Calculated properties

## a-InGaZnO<sub>4</sub> (low density, 5.53 g/cc), Ga atom (neighbours O at 1.77, 1.77 and 1.80 Å; nearest metal In at 3.17 Å; 2.23 Å from the defect) at an O vacancy (charge +2; the missing O was bonded to 2 In, 1 Ga and 1 Zn; nearest metals Ga at 2.2 Å, In at 2.3 Å, In at 2.6 Å, Zn at 3.7 Å and Zn at 3.7 Å)
HSE06 on r2SCAN geometries results
remark: such values missed their lab check; a learned potential made the glass; includes a lasting rearrangement of the glass
⁷¹Ga NMR quadrupolar coupling parameter C_Q: 66.7 MHz
electric field gradient asymmetry parameter: 0.10

## Ga<sub>2</sub>O<sub>3</sub> in the amorphous state, Ga atom (bonded to 4 O; 3.54 Å from the defect) at an O vacancy holding two H (charge +2; as one H on metal and a hydroxyl; the missing O was bonded to 3 Ga; nearest metals Ga at 1.8 Å, Ga at 1.9 Å, Ga at 2.4 Å, Ga at 3.1 Å and Ga at 3.5 Å)
HSE06 on r2SCAN geometries results
remark: such values missed their lab check; a learned potential made the glass
⁷¹Ga NMR quadrupolar coupling parameter C_Q: 34.7 MHz